DFT results

HSE06 run on YCuSi (P63/mmc) finished: enthalpy of formation = -0.8 eV atom⁻¹
LDA run on TiIrCoCu (Pmmm) finished: net magnetic moment μ = 0.2 μB/atom
r²SCAN-L run on BaGe3Te4 (Pm) finished: strong-absorption onset (α = 10 μm⁻¹) = 1.343 eV, reflectivity at 589 nm = 43.32 %, n(589 nm) = 4.124, k (589 nm) = 1.688, n(193 nm) = 1.095, k (193 nm) = 1.712
PET-OMat-S (machine-learned potential) run on Mo5Nb4Al (P4/mmm) finished: enthalpy of formation = -0.1 eV atom⁻¹
SOGGA11 run on Ta5Cu (C2/m) finished: calculated band gap = 0.0 eV
PBEsol run on HgNi4Hf (F-43m) finished: near-Fermi-level density of states (DOS, window half-width ≈ 0.2 eV) = 0.694 states/eV per atom, isotropic shear modulus μ (Hill approximation) = 85.25 GPa, modulus of elasticity (Hill average) = 223.6 GPa, elastic stiffness constant C11 = 290.7 GPa, elastic stiffness constant C12 = 150.8 GPa, elastic stiffness constant C44 = 97.30 GPa
r2SCAN run on Al2Pt2TaGe (I4/mmm) finished: near-Fermi-level density of states (DOS, window half-width ≈ 0.4 eV) = 0.376 states/eV per atom
MACE-MPA-0 (machine-learned potential) run on Zn3Sb2 (P-3m1) finished: volume = 23 Å³/atom
SOGGA11 run on Al4P3Bi (I-42m) (remark: doubtful) finished: mean electronic dielectric constant ε∞ = 11.13, long-wavelength refractive index n∞ averaged over polarisation directions = 3.336
TASK run on CoBa2PO6 (Fm-3m), spins alternating (001) planes finished: net magnetic moment μ = 0.0 μB/atom
PBEsol+SOC run on NbC (P-6m2), +0.8% uniaxial strain along [0001] finished: near-Fermi-level density of states (DOS, window half-width ≈ 0.2 eV) = 0.844 states/eV per atom, Fermi velocity averaged over the Fermi surface = 3.563 10⁵ m/s
LDA run on Ta3N5 (Cmcm), +4.5% shear strain between [001] and [010] finished: calculated band gap = 1.1 eV
PBEsol run on H4Hg2N2BrCl (Pmm2), +2.4% biaxial strain in the (001) plane finished: E_strain = 2.518 meV per atom, mean in-plane stress σ∥ (positive = tensile) = 1.172 GPa
HSE06 run on TiBi2Sb (Cmc21), on the lattice of HfBi2Sb finished: near-Fermi-level density of states (DOS, window half-width ≈ 0.2 eV) = 0.465 states/eV per atom
SevenNet-l3i5 (machine-learned potential) run on Ru3NiGa4 (R-3m) finished: volume = 14 Å³/atom
PBEsol run on AlCoU (P-62m), +2.25% biaxial strain in the (0001) plane finished: net magnetic moment μ = 0.4 μB/atom